amorphous InZnO_x (In/Zn = 1/2), O atom (bonded to 1 In and 3 Zn; 2.51 Å from the defect) at an O vacancy holding two H (charge +2; as one H on metal and a hydroxyl; the missing O was bonded to 1 In and 3 Zn; nearest metals Zn at 1.7 Å, In at 1.9 Å, Zn at 2.2 Å, Zn at 2.7 Å and In at 3.3 Å) / r2SCAN (remark: such values missed their lab check; a learned potential made the glass) / C_Q(¹⁷O): -1.94 MHz / electric-field-gradient (EFG) asymmetry η: 0.67
hafnium silicate (space group I41/amd), Al_{Si}-Ti_{Hf} complex, charge 0, spin 1/2, about Cs symmetry, nucleus: O with 1 Si at 1.63 Å, 1 Hf at 2.10 Å and 1 Ti at 2.26 Å, 2.7 Å from the atom with the most spin, mean of 2 alike / PBEsol on HSE06 geometries / ¹⁷O hyperfine coupling (Axx + Ayy + Azz)/3: -3.40 MHz / ¹⁷O dipolar hyperfine coupling T (A∥ = a_iso + 2T): -7.20 MHz / nuclear quadrupole coupling constant of ¹⁷O: 2.41 MHz / N↑ − N↓ in the atom's Voronoi cell: 0.044 electrons
H3PO4-mediated W–O bond scission in the WO3 model cluster WO2(OH)-OWO2OH in water, microsolvated by 3 extra waters, 1 mol/L etchant, metal binds the entering ligand first / ωB97M-V/SMD//B3LYP-D4 (remark: this method missed its lab check; the change with temperature is unreliable; the metal has fewer neighbors than in many solids, so may react far more easily than its film; the metal may hold too few waters; ωB97M-V's barriers on metals are below measured ones; forms with a further bridge, which can be much lower, were left out) / Gibbs free energy barrier at 80 °C (largest rise from the reactants or any preceding minimum): 51.3 kJ mol⁻¹ / log10(k_Eyring/s⁻¹) per bond at 80 °C with 1 mol/L etchant: 5.3 / Gibbs free energy barrier at 160 °C (largest rise from the reactants or any preceding minimum): 53.3 kJ mol⁻¹ / log10(k_Eyring/s⁻¹) per bond at 160 °C with 1 mol/L etchant: 6.5
hexagonal La2O3 (space group P-3m1), Co on La's site, charge -2, spin 1, about C1 symmetry, nucleus: Co with 3 O at 1.91 to 2.29 Å and 2 La at 3.08 to 3.10 Å, part of the defect and with the most spin / DD-PBE0 on HSE06 geometries (remark: not checked against measurements) / cobalt-59 electric quadrupole coupling constant eQV_zz/h: 98.9 MHz
NbN (space group P-6m2), O migration by the interstitial mechanism, in the fastest direction, along [001], under 1 bar of O2, as if the solution stayed dilute and no compound formed / PBEsol + harmonic transition-state theory on rescaled r2SCAN geometries and vibrations (remark: not checked against measurements; a lower path may have been missed) / base-10 logarithm of the permeability in atoms per meter per second at 100 °C: -26.3 / base-10 logarithm of the permeability in atoms per meter per second at 400 °C: -6.7 / base-10 logarithm of the permeability in atoms per meter per second at 800 °C: 2.4
ferroelectric Pca2_1 Hf0.5Zr0.5O2(001) film sandwiched between W(110) electrodes under short-circuit conditions, 8 cation monolayers, chemically ordered alloy, epitaxially strained bcc W, ideal abrupt monodomain, nonpolar reference cubic fluorite, Ti substituted for the electrode metal in the plane next to the film at the top interface / LDA on r2SCAN+rVV10 geometries (remark: not checked against measurements; a band edge is near the Fermi level in r2SCAN+rVV10, so carriers may spill into the film; electrons in the film probably pin an interface's barrier) / change in mean electron barrier of both interfaces on polarization reversal (Pup − P_down): -0.65 eV
m-zirconia, Fe_{Zr}, total magnetic moment 5 μB for q = +1 and 4 μB for q = 0 / HISS (remark: the spin is unsure) / ΔQ (+1/0): 3.04 amu^½ Å / ΔR_max between charge states +1 and 0: 0.25 Å
the reaction N2O* → NO* + N* on Mo(110) precovered with 10.7 CO per nm², 1.12 nm² cell / r2SCAN+rVV10//rev-vdW-DF2 (remark: the same calculation in rev-vdW-DF2 missed its lab check on clean surfaces' barriers; an adsorbed state may be short-lived; the barrier may be too high, as the path starts above the reactants' lowest state) / ETS − EIS, with the adsorbed reactant as initial state: 0.78 eV
GaMe3 adsorbed on Si(111), with one F on each top Si atom, coverage 0.87 per nm², intact / HSE06-D3//r2SCAN+rVV10 (remark: not checked against measurements; an idealized termination) / adsorption energy (negative if bound): -0.39 eV
structurally distorted (100)-oriented cubic TaN with a bare surface, Cl atom (in Cl4MoO; bonded to Mo, and to Ta of the surface; one of 3 alike) of reacted MoOCl4 (split into Cl4Mo (on N and Ta) and O (on Ta)), coverage 0.65 × 10¹⁴ cm⁻² / RPBE ΔSCF on r2SCAN+rVV10 geometries (remark: not checked against measurements; the thin slab distorts; the surface is metastable, as it has a lower form; the slab is probably too thin, so it may be 0.4 eV off; other products may be lower) / ΔBE(Cl 2p3/2) vs. Cl bonded to Mo in MoOCl4(g) (adsorbate-free surface work function Φ added): -3.29 eV
Te-doped InSb (F-43m, 4.5×10²⁰ cm⁻³, 3.12% of Sb sites substituted), ordered neutral dopants, r2SCAN+rVV10 lattice parameters of the pristine host, spin-orbit coupling neglected / TASK on r2SCAN geometries (remark: not checked against measurements) / doped-to-undoped band velocity ratio at the Fermi surface, corrected for supercell band folding: 0.98 / band-unfolding weight on the Fermi surface: 97 % / relative Te weight in the band's Fermi-surface states: 2.8 % / fraction of the band on the replaced host atom prior to doping, at the Fermi surface: 1.6 %
amorphous Ga-Zn oxide (Ga:Zn = 1:1), O atom (bonded to 2 Ga and 1 Zn; 3.12 Å from the defect) at an O vacancy with one H 2.2 Å away (charge -1; as H on metal; the missing O was bonded to 1 Ga and 3 Zn; the metals nearest to the vacant site are Ga at 1.5 Å, Zn at 1.7 Å, Zn at 1.8 Å, Zn at 2.0 Å and Ga at 3.3 Å) / HSE06 on r2SCAN geometries (remark: such values missed their lab check; a learned potential made the glass; metals trap two of the electrons) / C_Q(¹⁷O): 6.27 MHz
tungsten carbide (space group P-6m2), WC-type, equibiaxial tensile strain in the (0001) plane, relaxed along the plane normal / r2SCAN (remark: not checked against measurements; approximate; only a few wavevectors were tested) / true stress at the onset of the first instability (soft phonon mode): 68.6 GPa / in-plane equibiaxial strain ΔL/L0 at which the lattice first becomes unstable: 14.1 %
amorphous CaMgSi2O6, reaction Si-O + HF → Si-F + H-O of one molecule with one Si-O bond, at one 1.62 Å bond picked for a low transition state, with the attacked Si bonded to 4 O, and the leaving O to 1 Si and 2 Mg at angles of 110° and 120° to the bond, before the molecule comes / r2SCAN+rVV10 (remark: a learned potential made the glass) / atoms-in-molecules (AIM) charge on the Si undergoing attack: 3.23 e / Bader effective charge of the departing O atom: -1.64 e
4H-silicon carbide, Cl_{C}-V_{Si} complex, hexagonal C site plus cubic (k) Si site, M(q = 0) = 1 μ_B, M(q = -1) = 0 μ_B / r2SCAN (remark: such values missed their lab check) / spectral width of the emission at T = 0 K (e⁻ capture, initial q = 0): 0.39 eV / full width at half maximum of the emission band at 0 K for hole capture at charge -1: 0.31 eV
amorphous In-Ga-Zn-O (In:Ga:Zn = 1:2:1), O atom (bonded to 3 Ga; 3.35 Å from the defect) at interstitial H (charge +1; as a hydroxyl; nearest metals Ga at 2.4 Å, Ga at 2.5 Å, Zn at 2.9 Å, In at 3.1 Å and Ga at 3.2 Å) / HSE06 on r2SCAN geometries (remark: such values missed their lab check; a learned potential made the glass) / C_Q(¹⁷O): 4.16 MHz
wurtzite AlN (space group P63mc), S on N's site next to a vacancy of Al, net spin 2 μB at charge 0 and 1 μB at charge -1, in a metastable form at charge -1 / DD-r2SCAN / ΔQ (0/-1): 1.23 amu^½ Å / ΔR_max between charge states 0 and -1: 0.12 Å
ligand-exchange pathway from Pt(CH2CHCH2)2 + Si2H6 to PtH(CH2CHCH2) + CH2CHCH2SiH2SiH3 in the gas phase / ωB97X-D3(BJ) / singlet TS entropy with respect to the isolated reactants (step 2 of 2, 298 K, 1 bar): -153.5 J/(mol K) / vibrational zero-point term in H(TS) − H(separated reactants) for elementary step 2 of 2 along the singlet route: 4.3 kJ mol⁻¹
BPSG with an atomic ratio B:P:Si = 3:2:14 (modeled as Si28B6P4O75), reaction B-O + CH3OH → B-OCH3 + H-O of one molecule with one B-O bond, single site chosen for a low-energy product: bond length 1.35 Å, B under attack bound to 3 O, departing O bound to 1 B and 1 Si with a bond angle of 155° / r2SCAN+rVV10 (remark: the glass is a bond-switching model) / computed band gap at Γ of the host cell before the molecule is added: 5.78 eV / computed band gap Eg of the simulation cell (Γ point, pre-reactive complex): 5.79 eV / computed Γ-point band gap of the product supercell: 5.75 eV
Mn(CF3)(CO)3⁻ + CO channel of dissociative attachment to Mn(CF3)(CO)4 in the gas phase / PBE0-D3(BJ)//ωB97X-D3(BJ) (remark: not checked against measurements; the double hybrid and the other functionals disagree) / thermodynamic energy threshold E_thr at 0 K: -0.77 eV
gaseous Ni(CO)(N2), name: carbonyl(dinitrogen)nickel / binary-encounter-Bethe (BEB) theory on G0W0 levels//ωB97X-D3(BJ) (remark: not checked against measurements) / electron collisional ionisation rate coefficient in a Maxwellian plasma with kT_e = 2 eV: 7.4e-16 m³/s / electron collisional ionisation rate coefficient in a Maxwellian plasma with kT_e = 3 eV: 3.7e-15 m³/s / electron collisional ionisation rate coefficient in a Maxwellian plasma with kT_e = 5 eV: 1.7e-14 m³/s / electron collisional ionisation rate coefficient in a Maxwellian plasma with kT_e = 10 eV: 7.3e-14 m³/s
the reaction Si3H8* → SiH3SiH2SiH2* + H* on Si-terminated IrSi(011) (axes b < a < c) precovered with 7.6 Si per nm², 1.57 nm² cell / harmonic transition-state theory on optB88-vdW//rev-vdW-DF2 (remark: the same calculation in rev-vdW-DF2 missed its lab check on clean surfaces' barriers) / log10 of the forward rate constant in s⁻¹ at 200 °C: 7.2 / log10 of the forward rate constant in s⁻¹ at 300 °C: 8.0 / log10 of the forward rate constant in s⁻¹ at 400 °C: 8.6 / log10 of the reverse rate constant in s⁻¹ at 300 °C, per site at unit coverages: 0.1 / log10 of the reactive sticking coefficient at 300 °C: -3.1
Er-doped polar orthorhombic HfO2 (Pca2₁) with Er on 6.25% of cation sites and charge-compensating vacancies on 1.56% of O sites, epitaxially strained to the (111) plane of the polar phase at 0% biaxial strain, in its own lowest-energy orientation, single Hf30Er2O63 SQS / r2SCAN+rVV10 / mean Er charge state from Bader partitioning, positive for electron loss: 2.20 e / mean Hf charge state from Bader partitioning, positive for electron loss: 2.73 e / mean O charge state from Bader partitioning, positive for electron loss: -1.37 e
amorphous In-Ga-Zn oxide (In:Ga:Zn = 2:1:2), Zn atom (neighbours O at 1.93, 1.94 and 1.97 Å; H at 1.63 Å; nearest metal Zn at 3.06 Å; 1.63 Å from the defect) at interstitial H (charge -1; as H on metal; nearest metals Zn at 1.6 Å, In at 1.9 Å, Ga at 3.4 Å, Zn at 3.5 Å and Zn at 3.5 Å) / r2SCAN (remark: such values missed their lab check; a learned potential made the glass; usually not the lowest form at this charge) / nuclear quadrupole coupling constant C_Q of ⁶⁷Zn: 5.1 MHz / electric-field-gradient (EFG) asymmetry η: 0.74